First-principles data

PBE run on fcc Fe(001) (Fm-3m), 5.2 Å film (remark: not the ground state) finished: net magnetic moment = 2.65 μB per atom